1. VTi4N5 in Immm, No. 71: PET-MAD-S 1.6 (machine-learned potential) minimum optical phonon frequency ω_min at the Γ point (imaginary modes negative) -96.39 1/cm
2. cubic rubidium calcium trifluoride: r²SCAN calculated width of the largest electronic gap close to EF 7.392 eV, calculated energy gap between occupied and unoccupied states 7.392 eV [experiment: band gap 10.9 eV]
3. Pd5Cu2 in C2/m, (100) surface, 16.4 Å film: LDA workfunction 5.22 eV
4. SnMg2SiN4 in I-4, No. 82: GGA-PBE a-axis lattice constant 4.742 Å, cell length c 8.888 Å